First-principles data

one-shot HSE06 on r2SCAN+rVV10 orbitals and geometries predicts that a free-standing (111) film of 5 cation layers cut from rhombohedral (R3) HfO2 (indexed on a 5.1 × 5.1 × 5.1 Å cell, in-plane lattice relaxed, with areas as cut, bare, faces named by its polarization as cut) (remark: not checked against measurements; the film left that phase as it relaxed, and what it became depends on the search; the k-mesh can miss a band edge) has an ionisation energy of the positively polarised face of 5.71 eV, an ionization potential of the negatively polarized surface of 8.11 eV, a χ (P⁺ surface) of 1.70 eV, a χ (P⁻ surface) of 4.11 eV and a calculated band gap (counting any surface states) of 4.0 eV.

HSE06 on r2SCAN+rVV10 geometries predicts that an isolated slab with 6 metal-atom layers built from bulk P21/c Hf0.5Zr0.5O2 in the (010) orientation (cations ordered in alternating Hf and Zr planes, 4 H2O per surface, in-plane cell area 27 Å²) (remark: this method missed its lab check; some molecules are loosely bound and turn easily; sensitive to the arrangement of H; the k-mesh can miss a band edge) has an ionization energy (IE) from the bulk VBM to the higher of the two faces' vacuum levels of 7.59 eV and an E_vac − E_VBM(bulk) on the side with the lower vacuum level of 6.37 eV.

one-shot HSE06 on r2SCAN+rVV10 orbitals and geometries gives an isolated slab with 5 metal-atom layers built from bulk P21/c ZrO2 in the (-111) orientation (H2O adsorbed on both faces, 6 per 44 Å² on each) (remark: not checked against measurements; some molecules are loosely bound and turn easily; sensitive to the arrangement of H; the k-mesh can miss a band edge) an average ionization potential of the two surfaces of 7.03 eV, an electron affinity averaged over both surfaces of 1.60 eV and a calculated band gap (counting any surface states) of 5.4 eV.